{"compound": "surface step BHOC(CH3)(CHC(CH3)(O))* → BOC(CH3)(CHC(CH3)(O))* + H* on the Rh(100) surface", "method": "harmonic transition-state theory on RPBE//rev-vdW-DF2", "remark": "a bond is so stretched that an adsorbate may be little more than its pieces", "log10 of the forward rate constant in s⁻¹ (200 °C)": 13.0, "log10 of the forward rate constant in s⁻¹ (300 °C)": 13.1, "log10 of the forward rate constant in s⁻¹ (400 °C)": 13.1}
{"compound": "reaction chd* → cyclo[CH2CHCHCHCHCH]* + H* on Mo(110) precovered with 10.7 O per nm²", "system": "1.12 nm² cell, chd: 1,3-cyclohexadiene", "method": "harmonic transition-state theory on rev-vdW-DF2", "remark": "this method missed its lab check on clean surfaces' barriers; the layer rearranges into a higher form than its reference, and a lower one may exist; the layer has a lower arrangement that the search missed; may be too fast, as any rise to the separated fragments isn't counted", "log10 of the forward rate constant in s⁻¹ (200 °C)": 10.4, "log10 of the forward rate constant in s⁻¹ (300 °C)": 10.8, "log10 of the forward rate constant in s⁻¹ (400 °C)": 11.1}
{"compound": "the reaction Ir(CH2CHCH2)(CO)3* → Ir(CO)3* + CH2CHCH2* on Ir(211) precovered with 2.2 CH2CHCH2 per nm²", "system": "1.82 nm² cell", "method": "harmonic transition-state theory on optB88-vdW//rev-vdW-DF2", "remark": "the same calculation in rev-vdW-DF2 missed its lab check on clean surfaces' barriers; it may split as it lands; only an estimate, as no saddle converged; may be too fast, as any rise to the separated fragments isn't counted", "log10 of the forward rate constant in s⁻¹ (200 °C)": 7.8, "log10 of the forward rate constant in s⁻¹ (300 °C)": 8.7, "log10 of the forward rate constant in s⁻¹ (400 °C)": 9.3}
{"compound": "reaction Ni(dmap)2* → Ni(dmap)* + dmap* on Ni/Si-terminated NiSi(111) precovered with 3.9 CH3 per nm²", "system": "1.54 nm² cell, dmap: 1-dimethylamino-2-propoxide", "method": "harmonic transition-state theory on rev-vdW-DF2", "remark": "this method missed its lab check on clean surfaces' barriers; a bond is so stretched that an adsorbate may be little more than its pieces; the barrier may be far too high, as the path may not begin at the reactant's lowest pose; the saddle has no imaginary mode on a rigid slab; the layer rearranges into a higher form than its reference, and a lower one may exist; DFT didn't follow the whole path; may be too fast, as any rise to the separated fragments isn't counted", "log10 of the forward rate constant in s⁻¹ (200 °C)": -10.8, "log10 of the forward rate constant in s⁻¹ (300 °C)": -6.8, "log10 of the forward rate constant in s⁻¹ (400 °C)": -4.0}
{"compound": "elementary step CHCC* → CH* + C2* over Al/Cu-terminated CuAl2(101) (θ phase)", "method": "harmonic transition-state theory on r2SCAN+rVV10//rev-vdW-DF2", "remark": "the same calculation in rev-vdW-DF2 missed its lab check on barriers; the surface itself rearranges", "log10 of the forward rate constant in s⁻¹ (200 °C)": -1.2, "log10 of the forward rate constant in s⁻¹ (300 °C)": 1.2, "log10 of the forward rate constant in s⁻¹ (400 °C)": 3.0, "log10 of the backward rate constant in s⁻¹ (300 °C, per site at unit coverages)": 8.3}
{"compound": "bond-breaking step N2H4* → NH2NH* + hydrogen adatom on ruthenium (0001) with a preadsorbed CH2CHCHCH2 density of 2.0 nm⁻²", "system": "1.02 nm² cell", "method": "harmonic transition-state theory on rev-vdW-DF2", "remark": "this method missed its lab check on clean surfaces' barriers", "log10 of the forward rate constant in s⁻¹ (200 °C)": 7.2, "log10 of the forward rate constant in s⁻¹ (300 °C)": 8.3, "log10 of the forward rate constant in s⁻¹ (400 °C)": 9.1, "log10 of the backward rate constant in s⁻¹ (300 °C, per site at unit coverages)": 0.9}
{"compound": "Si2H6* → SiH3SiH2* + H* on CoSi2(111), Si-terminated, 1.3 iPr-amd nm⁻² precoverage", "system": "1.49 nm² cell, iPr-amd: N,N'-diisopropylacetamidinate", "method": "harmonic transition-state theory on optB88-vdW//rev-vdW-DF2", "remark": "the same calculation in rev-vdW-DF2 missed its lab check on clean surfaces' barriers", "log10 of the forward rate constant in s⁻¹ (200 °C)": 4.2, "log10 of the forward rate constant in s⁻¹ (300 °C)": 5.5, "log10 of the forward rate constant in s⁻¹ (400 °C)": 6.4, "log10 of the backward rate constant in s⁻¹ (300 °C, per site at unit coverages)": 1.1, "log10 of the reaction probability per collision from the gas (300 °C, if the layer doesn't block it)": -5.9}
{"compound": "reaction Rh(CH2CHCH2)(CO)2* → Rh(CH2CCH2)(CO)2* + H* on Si-terminated MnP-type RhSi(011) (axes b < a < c) precovered with 12.6 H per nm²", "system": "1.58 nm² cell", "method": "harmonic transition-state theory on rev-vdW-DF2", "remark": "this method missed its lab check on clean surfaces' barriers; the layer rearranges into a higher form than its reference, and a lower one may exist; the barrier may be too low, as DFT didn't follow the whole path; may be too fast, as any rise to the separated fragments isn't counted", "log10 of the forward rate constant in s⁻¹ (200 °C)": -5.3, "log10 of the forward rate constant in s⁻¹ (300 °C)": -2.0, "log10 of the forward rate constant in s⁻¹ (400 °C)": 0.4, "log10 of the reaction probability per collision from the gas (300 °C, if the layer doesn't block it)": -8.3}
{"compound": "the reaction Ti(CH3NCH2)(N(CH3)2)Cl2* → Ti(N(CH3)2)Cl2* + CH3NCH2* on Si-terminated C49-TiSi2(021) (axes a < c < b)", "method": "harmonic transition-state theory on rev-vdW-DF2", "remark": "this method missed its lab check on barriers", "log10 of the forward rate constant in s⁻¹ (200 °C)": 5.2, "log10 of the forward rate constant in s⁻¹ (300 °C)": 6.6, "log10 of the forward rate constant in s⁻¹ (400 °C)": 7.6, "log10 of the backward rate constant in s⁻¹ (300 °C, per site at unit coverages)": 7.7}
{"compound": "decomposition of surface-bound CH3C(CH3)NCHCH to surface-bound CH3CCH3 and CHCHN on aluminum-terminated NiAl(100)", "method": "harmonic transition-state theory on optB88-vdW//rev-vdW-DF2", "remark": "the same calculation in rev-vdW-DF2 missed its lab check on barriers", "log10 of the forward rate constant in s⁻¹ (200 °C)": 6.1, "log10 of the forward rate constant in s⁻¹ (300 °C)": 7.3, "log10 of the forward rate constant in s⁻¹ (400 °C)": 8.2, "log10 of the backward rate constant in s⁻¹ (300 °C, per site at unit coverages)": -0.4}
{"compound": "F atom transfer from adsorbed SiF3CH3 to the Si-terminated Mo5Si3(110) surface, leaving SiF2CH3*", "method": "harmonic transition-state theory on optB88-vdW//rev-vdW-DF2", "remark": "the same calculation in rev-vdW-DF2 missed its lab check on barriers", "log10 of the forward rate constant in s⁻¹ (200 °C)": 1.1, "log10 of the forward rate constant in s⁻¹ (300 °C)": 2.9, "log10 of the forward rate constant in s⁻¹ (400 °C)": 4.2, "log10 of the backward rate constant in s⁻¹ (300 °C, per site at unit coverages)": 2.7, "log10 of the reaction probability per collision from the gas (300 °C)": -9.3}
{"compound": "the reaction Cu(hfac)2* + H* → Cu(hfac)* + Hhfac* on Cu(111)", "system": "Hhfac: hexafluoroacetylacetone (enol), hfac: hexafluoroacetylacetonate", "method": "harmonic transition-state theory on r2SCAN+rVV10//rev-vdW-DF2", "remark": "the same calculation in rev-vdW-DF2 missed its lab check on barriers; a lower path, on which other bonds change too, may exist; a lower minimum lies just before the saddle; only an estimate, as no saddle converged", "log10 of the forward rate constant in s⁻¹ (200 °C, per site at unit coverages)": 2.2, "log10 of the forward rate constant in s⁻¹ (300 °C, per site at unit coverages)": 4.1, "log10 of the forward rate constant in s⁻¹ (400 °C, per site at unit coverages)": 5.5}
{"compound": "Si3H8* → SiH3SiH2* + SiH3* on Si-terminated NbSi2(10-12) with 13.7 preadsorbed Si atoms/nm²", "system": "1.53 nm² cell", "method": "harmonic transition-state theory on optB88-vdW//rev-vdW-DF2", "remark": "the same calculation in rev-vdW-DF2 missed its lab check on clean surfaces' barriers; the layer has a lower arrangement that the search missed", "log10 of the forward rate constant in s⁻¹ (200 °C)": 2.2, "log10 of the forward rate constant in s⁻¹ (300 °C)": 3.9, "log10 of the forward rate constant in s⁻¹ (400 °C)": 5.1, "log10 of the backward rate constant in s⁻¹ (300 °C, per site at unit coverages)": -5.6, "log10 of the reaction probability per collision from the gas (300 °C)": -6.5}
{"compound": "CH3CCH* → CH3CC* + H* on Al/Ru-terminated RuAl(110)", "method": "harmonic transition-state theory on rev-vdW-DF2", "remark": "this method missed its lab check on barriers", "log10 of the forward rate constant in s⁻¹ (200 °C)": 4.6, "log10 of the forward rate constant in s⁻¹ (300 °C)": 6.4, "log10 of the forward rate constant in s⁻¹ (400 °C)": 7.6, "log10 of the backward rate constant in s⁻¹ (300 °C, per site at unit coverages)": 7.4, "log10 of the reaction probability per collision from the gas (300 °C)": 0.0}
{"compound": "SiH2Br2(ads) → SiHBr2(ads) + H(ads) on HfSi(210) (Si termination, b < c < a setting)", "method": "harmonic transition-state theory on optB88-vdW//rev-vdW-DF2", "remark": "the same calculation in rev-vdW-DF2 missed its lab check on barriers; it probably has a faster way to split", "log10 of the forward rate constant in s⁻¹ (200 °C)": 8.4, "log10 of the forward rate constant in s⁻¹ (300 °C)": 9.2, "log10 of the forward rate constant in s⁻¹ (400 °C)": 9.7, "log10 of the backward rate constant in s⁻¹ (300 °C, per site at unit coverages)": 7.2, "log10 of the reaction probability per collision from the gas (300 °C)": 0.0}
{"compound": "MoSi2(110) surface step SiI2OH(a) → SiIOH(a) + I(a) (tetragonal phase, Mo/Si-terminated)", "method": "harmonic transition-state theory on rev-vdW-DF2", "remark": "this method missed its lab check on barriers", "log10 of the forward rate constant in s⁻¹ (200 °C)": 11.4, "log10 of the forward rate constant in s⁻¹ (300 °C)": 11.6, "log10 of the forward rate constant in s⁻¹ (400 °C)": 11.7, "log10 of the backward rate constant in s⁻¹ (300 °C, per site at unit coverages)": 12.4}
{"compound": "elementary step SiH2I2* → SiH2I* + I* on the Si-terminated (111) surface of NiSi2 at a preadsorbed Si coverage of 15.6 nm⁻²", "system": "1.15 nm² cell", "method": "harmonic transition-state theory on RPBE//rev-vdW-DF2", "remark": "the reactant is unbound in this method, so this means little", "log10 of the forward rate constant in s⁻¹ (200 °C)": 6.6, "log10 of the forward rate constant in s⁻¹ (300 °C)": 7.6, "log10 of the forward rate constant in s⁻¹ (400 °C)": 8.3}
{"compound": "CH3C(O)CHCHCHCH* + O* → CH2C(O)CHCHCHCH* + OH* on Pt(111)", "method": "harmonic transition-state theory on r2SCAN+rVV10//rev-vdW-DF2", "remark": "the same calculation in rev-vdW-DF2 missed its lab check on barriers; the barrier may be too low, as DFT didn't follow the whole path", "log10 of the forward rate constant in s⁻¹ (200 °C, per site at unit coverages)": 1.2, "log10 of the forward rate constant in s⁻¹ (300 °C, per site at unit coverages)": 3.0, "log10 of the forward rate constant in s⁻¹ (400 °C, per site at unit coverages)": 4.2, "log10 of the backward rate constant in s⁻¹ (300 °C, per site at unit coverages)": 3.2}